First-principles data

rev-vdW-DF2 predicts that the reaction CH3C* → CH3* + C* on Al-terminated Ni2Al3(10-11) has a d(C–C) at the saddle point for the bond being cleaved of 2.23 Å, a ν‡ (magnitude of the imaginary frequency, fixed slab) of 483 1/cm, a Q_ads^TS (Bader, net) of -2.73 e and a zero-point energy contribution to the forward activation barrier of -0.10 eV.